{"formula": "HfTi2NbN4", "sg": "P4mm", "xc": "DFT-PBEsol", "atomic volume [A^3/atom]": 10}
{"formula": "PtAuNi2Si2", "sg": "P3m1", "xc": "DFT-r2SCAN", "average DOS within approximately ±0.2 eV of the Fermi level [states/eV per atom]": 0.368}
{"formula": "Zr2SiN4", "sg": "I-42d", "xc": "PET-OMAD-S+D3(BJ) (machine-learned potential)", "bulk modulus K [GPa]": 186}
{"formula": "SiWO4", "sg": "Cmmm", "xc": "RPBE", "average DOS within approximately ±0.2 eV of the Fermi level [states/eV per atom]": 0.241}